[r²SCAN+rVV10 fit to orders] Cr2Se2IBr (Pm): magnon bandwidth from energy mapping = 126 meV, Weiss temperature θ from a fit to spin-configuration energies = 487 K, mean-field magnetic ordering temperature from energy mapping = 487 K